Calculated properties

Formula & Case & Theory & Remark & Result \\
\hline
Ru(0001) + (2×2)-O_hcp at θ = 1/4 & full inhibitor layer of butanethiol (bound by BuSH → C4H9S* + ½ H2), 1.76 nm² cell, 5.7 molecules per nm² & r²SCAN+rVV10 & - & mean S–Ru bond distance between adsorbate and surface 2.44 Å; average Bader charge on each molecule's largest adsorbed fragment -0.23 e; Δμ per cell vs. the uninhibited surface (positive for positive end outward) 1.99 e Å \\
amorphous HfO$_{2}$ with 6.7 OH/nm² & reaction O-H* + HfCp(OMe)3 → O-Hf(C5H5)(OMe)2* + MeOH (HfCp(OMe)3 = (cyclopentadienyl)trimethoxohafnium) at a full inhibitor layer of acetic acid (bound by AcOH + OH* → C2H3O2* + H2O; 6.7 per nm²), less one molecule per cell,, 1.19 nm² cell & r²SCAN+rVV10 & not checked against measurements; a spectator ligand has slipped on or left its metal; one patch of a glass that a learned potential made; other bonds change too & reaction energy to the adsorbed products, relative to the separated reactants -0.75 eV \\
TiN(111) fully covered by NH groups sitting where the next N atoms would be & reaction N-H* + MoOCl4 → N-MoOCl3* + HCl, 0.93 nm² cell & r²SCAN+rVV10 & not checked against measurements; the path was followed in a higher electronic state & reaction energy to the adsorbed products, relative to the separated reactants -1.39 eV; by-product desorption energy 0.46 eV \\
clean (110) facet of W & bis(tert-butylimido)bis(dimethylamido)molybdenum adsorbed on a full inhibitor layer of butanethiol (bound by BuSH → C4H9S* + ½ H2; 6.1 per nm²), less one molecule per cell,, 1.48 nm² cell & rev-vdW-DF2//r²SCAN+rVV10 & not checked against measurements; the reference layer relaxed to a lower form & molecular adsorption energy (negative if bound) -0.67 eV \\
clean (111) facet of Cu & reaction C8H18O3P* → C8H17* + HO3P* at a full inhibitor layer of octylphosphonic acid (bound by OctPO3H2 → PC8H18O3* + ½ H2; 5.4 per nm²), 1.48 nm² cell & transition-state theory on rev-vdW-DF2//r²SCAN+rVV10 & r2SCAN+rVV10 missed its lab check on layers' densities and losses; a higher saddle may lie on the way; a surface atom is also pulled from its site; an unconfirmed saddle; other bonds change too; with estimated vibrations & log10(k$_{f}$/s⁻¹) at 250 °C -11.1 \\
amorphous SiO$_{2}$ with 4.1 OH/nm² & reaction O-[C5H10F3Si]* + HfCl4 → O-HfCl3* + [C5H10F3Si]Cl at a full inhibitor layer of (dimethylamino)dimethyl(3,3,3-trifluoropropyl)silane (bound by SiMe2(C2H4CF3)(NMe2) + H* → SiC5H10F3* + C2H7N; 2.1 per nm²), 1.45 nm² cell, gas at 10 Pa & transition-state theory on rev-vdW-DF2//r²SCAN+rVV10 & not checked against measurements; one patch of a glass that a learned potential made; the slab has a lower form; with estimated vibrations & log10 of the rate constant from the adsorbed state in s⁻¹ at 250 °C -6.5 \\
clean (110) facet of Mo & reaction 2 SiC4H11O3* → Si2C4H13O6* + C4H9* at a full inhibitor layer of butyltrihydroxysilane (bound by Si(nBu)(OH)3 → SiC4H11O3* + ½ H2; 5.2 per nm²), 1.54 nm² cell & transition-state theory on r²SCAN+rVV10 & this method missed its lab check on layers' densities and losses; from a constrained structure, not a true saddle; other bonds change too; the product can fall back, so it assumes a further step that takes 1 s; the products may lie far above their lowest places; with estimated vibrations & log10(net TOF / s⁻¹) at 150 °C, without competing reactions -23.0; log10(net TOF / s⁻¹) at 250 °C, without competing reactions -18.6; log10(net TOF / s⁻¹) at 350 °C, without competing reactions -15.6; log10(net TOF / s⁻¹) at 450 °C, without competing reactions -13.4 \\